At the HSE06 at r²SCAN's lattice level, a H–Sn defect pair (H_i–Sn_Si) in alpha-quartz SiO2 (charge -1, C1 symmetry) shows a H–O bond length at the defect (72-site supercell, single k-point) of 0.988 angstrom and a H···O distance from the defect's H to the nearest acceptor it faces (72-site supercell, single k-point) of 1.529 angstrom.

At the HSE06 at r²SCAN's lattice level, a H–Al defect pair (H_i–Al_Ga) in beta-Ga2O3 (C2/m) (charge +1, at a 6-fold site of Ga, Cs symmetry) shows a bond length r(H–O) in the defect centre of 0.968 angstrom, a H···A distance (A = nearest acceptor faced by the defect H, here O) of 2.219 angstrom and a mean separation of the defect's aluminum atom from 3 neighbouring oxygen atoms of 1.890 angstrom.

At the DFT (r2SCAN) level, a H–F defect pair (H_i–F_i) in monoclinic ZrO2 (P2_1/c) (charge 0, C1 symmetry) (remark: the structure may be metastable in r2SCAN) shows a bond length r(H–O) in the defect centre of 0.970 angstrom, a H···A distance (A = nearest acceptor faced by the defect H, here O) of 1.864 angstrom, a smallest bond length r(F–Zr) at the defect centre of 2.139 angstrom and a net integrated spin magnetization of 0 μB.

According to RPBE at r²SCAN's lattice, an O–H defect pair (O_i–H_i) in ferroelectric orthorhombic HfO2 (charge +1, at a 3-fold site of O, C1 symmetry) (remark: the structure may be metastable in r2SCAN) has a bond length r(H–O) in the defect centre of 0.977 angstrom, a H···A distance (A = nearest acceptor faced by the defect H, here O) of 2.09 angstrom and a bond length r(O–O) in the defect center of 1.462 angstrom.

At the DFT (r2SCAN) level, Zn on Al's site next to interstitial H in α-Al2O3 (R-3c) (charge 0, C1 symmetry) shows a bond length r(H–O) in the defect centre of 0.991 angstrom, a H···A distance (A = nearest acceptor faced by the defect H, here O) of 1.746 angstrom and a net integrated spin magnetization of 0 μB.